First-principles data

NiPt6Si in P4/mmm, tetragonal by WC → net magnetization 0.00 μB/atom
ordered KCl0.75Br0.25 in R-3m, rhombohedral, ε_biax = +3% in the (0001) plane, all other strains zero by HSE06 → computed Eg^dir 5.774 eV
Sb2TeSe in P3m1 by PBE+D3(BJ) (remark: without LO-TO splitting) → ω_max(Γ) 181 cm^-1
SrBiCuS3 in Cmcm, orthorhombic by BLYP → enthalpy of formation -0.96 eV per atom
Y2ScGaN4 in R-3m by MACE-MPA-0 (machine-learned potential) → bulk elastic modulus 175 GPa
Sr2H2ClBr in P4mm, tetragonal, at 8 GPa by PBEsol (remark: without LO-TO splitting) → ω_max(Γ) 1054 cm^-1
ordered ZnS0.25Se0.5Te0.25 in P3m1, trigonal by PBE → enthalpy of formation -0.63 eV per atom
CuAu-I Al0.5Ga0.5As by PBE (remark: without LO-TO splitting) → ω_max(Γ) 358 cm^-1